First-principles data

* In5AlSb6 [Pm], neutral Sb vacancy (site 1 of 6), 24-atom cell: DFT (LDA) average nearest-neighbor outward relaxation at the defect site -0.296 Å, largest displacement of a host atom 0.904 Å
* TiSnS2Se2 [P3m1], neutral S-on-Sn antisite, 24-atom cell: r²SCAN+D3(BJ) average nearest-neighbor outward relaxation at the defect site -0.073 Å, largest displacement of a host atom 0.079 Å
* Ti3CN2 [C2/m], V_Ti^0 defect (site 1 of 2), 30-atom supercell: DFT-PBEsol average nearest-neighbor outward relaxation at the defect site 0.071 Å, largest displacement of a host atom 0.096 Å
* Si3Ge7 [R3m], neutral Si vacancy (site 3 of 3), 40-atom cell: DFT-PBEsol average nearest-neighbor outward relaxation at the defect site -0.513 Å, largest displacement of a host atom 1.653 Å
* Th2Zn17-type Th2Co17, V_Co^0 defect (site 4 of 4), 38-atom supercell: DFT-r2SCAN (remark: doubtful: the cells may differ in a second way, such as a distortion that only some of them made, so their differences needn't come from the stated change) average nearest-neighbor outward relaxation at the defect site -0.020 Å, largest displacement of a host atom 0.275 Å
* HfMoN2 [P-6m2], V_N^0 defect, 36-atom supercell: DFT-PBEsol average nearest-neighbor outward relaxation at the defect site -0.003 Å, largest displacement of a host atom 0.138 Å
* cesium lead tribromide [I4/mcm], V_Cs^0 defect, 30-atom supercell: DFT-PBE average nearest-neighbor outward relaxation at the defect site 0.154 Å, largest displacement of a host atom 0.349 Å
* Al8Se5S3 [P3m1], neutral Al vacancy (site 3 of 8), 48-atom cell: PBE+D3(BJ) average nearest-neighbor outward relaxation at the defect site -0.684 Å, largest displacement of a host atom 1.211 Å
* ordered In0.5Al0.5P0.5As0.5 [P3m1], V_As^0 defect (site 3 of 3), 36-atom supercell: DFT-r2SCAN average nearest-neighbor outward relaxation at the defect site -0.224 Å, largest displacement of a host atom 0.438 Å
* ordered Sn0.25Ge0.75 [P3m1], Ge_Sn^0 defect (site 1 of 2), 32-atom supercell: DFT (LDA) average nearest-neighbor outward relaxation at the defect site -0.124 Å, largest displacement of a host atom 0.161 Å
* ZrMoN2 [P-6m2], neutral Zr vacancy, 32-atom cell: DFT-PBE average nearest-neighbor outward relaxation at the defect site -0.041 Å, largest displacement of a host atom 0.163 Å
* tetragonal cesium hydrogen difluoride [I4/mcm], V_H^0 defect, 32-atom supercell: DFT-PBE average nearest-neighbor outward relaxation at the defect site -0.143 Å, largest displacement of a host atom 0.143 Å
* Pb3ZrTi2O9 [P4mm], neutral O vacancy (site 6 of 6), 30-atom cell: DFT (LDA) average nearest-neighbor outward relaxation at the defect site 0.285 Å, largest displacement of a host atom 0.285 Å
* TaW6Mo [P2/m], Mo_Ta^0 defect, 32-atom supercell: DFT-PBEsol average nearest-neighbor outward relaxation at the defect site -0.018 Å, largest displacement of a host atom 0.023 Å
* Pt2Ge [P31m], V_Pt^0 defect (11-fold site), 27-atom supercell: DFT-PBEsol average nearest-neighbor outward relaxation at the defect site -0.001 Å, largest displacement of a host atom 0.157 Å
* Ga5BP6 [P3m1], Ga_P^0 defect (site 3 of 6), 36-atom supercell: DFT-r2SCAN average nearest-neighbor outward relaxation at the defect site 0.049 Å, largest displacement of a host atom 0.084 Å
* ordered Cd0.5Zn0.5O [P3m1], V_Zn^0 defect (site 3 of 3), 36-atom supercell: DFT-PBEsol average nearest-neighbor outward relaxation at the defect site 0.331 Å, largest displacement of a host atom 0.372 Å
* Mg10InAs [Amm2], As_Mg^0 defect (site 1 of 7), 36-atom supercell: DFT-PBEsol average nearest-neighbor outward relaxation at the defect site -0.058 Å, largest displacement of a host atom 1.310 Å
* Li5ScN2Te [P4/mmm], neutral Li vacancy (10-fold site), 36-atom cell: DFT (LDA) average nearest-neighbor outward relaxation at the defect site 0.105 Å, largest displacement of a host atom 0.105 Å
* Ge3Si3N8 [Imm2], neutral N vacancy (site 2 of 4), 28-atom cell: DFT-r2SCAN average nearest-neighbor outward relaxation at the defect site 0.006 Å, largest displacement of a host atom 0.127 Å
* RhCoAl2 [P4/mmm], V_Co^0 defect, 32-atom supercell: DFT-PBE average nearest-neighbor outward relaxation at the defect site -0.055 Å, largest displacement of a host atom 0.055 Å
* In2AlNSb2 [P3m1], V_In^0 defect (4-fold site), 24-atom supercell: DFT-PBEsol average nearest-neighbor outward relaxation at the defect site -0.493 Å, largest displacement of a host atom 0.562 Å
* hexagonal barium cobaltite, V_Ba^0 defect, 30-atom supercell: DFT-r2SCAN average nearest-neighbor outward relaxation at the defect site 0.056 Å, largest displacement of a host atom 0.085 Å
* Si7C [Cm], neutral C-on-Si antisite (site 3 of 7), 32-atom cell: DFT-PBEsol (remark: doubtful: the result may have an error that comes from the set-up or the analysis) average nearest-neighbor outward relaxation at the defect site -0.303 Å
* La2Pd2ZnSn [Pc], Pd_Sn^0 defect, 24-atom supercell: DFT-PBEsol average nearest-neighbor outward relaxation at the defect site -0.008 Å, largest displacement of a host atom 0.179 Å
* cubic Laves phase NbCr2, V_Nb^0 defect, 24-atom supercell: DFT-PBEsol average nearest-neighbor outward relaxation at the defect site -0.038 Å, largest displacement of a host atom 0.083 Å
* ordered Sn0.5Si4.5C [Cm], V_C^0 defect (next to 4 Si), 36-atom supercell: DFT-PBEsol average nearest-neighbor outward relaxation at the defect site -0.192 Å, largest displacement of a host atom 1.397 Å
* NbMo3N4 [P-6m2], neutral N vacancy (next to 6 Mo), 32-atom cell: DFT-PBEsol average nearest-neighbor outward relaxation at the defect site 0.003 Å, largest displacement of a host atom 0.072 Å
* K4ZnP2 [R-3m], neutral Zn vacancy, under +1% of biaxial strain in the (0001) plane, 28-atom cell: DFT-PBEsol average nearest-neighbor outward relaxation at the defect site -1.008 Å, largest displacement of a host atom 1.008 Å
* Al4As3Sb [Amm2], neutral Al vacancy (next to 4 As), 32-atom cell: DFT-PBE average nearest-neighbor outward relaxation at the defect site -0.103 Å, largest displacement of a host atom 0.117 Å
* Lu2Pd2Pb [P4/mbm], V_Lu^0 defect, 30-atom supercell: DFT-r2SCAN average nearest-neighbor outward relaxation at the defect site -0.040 Å, largest displacement of a host atom 0.141 Å
* Pb2SSe [P3m1], neutral Se-on-S antisite, 36-atom cell: DFT-PBEsol average nearest-neighbor outward relaxation at the defect site 0.075 Å, largest displacement of a host atom 0.092 Å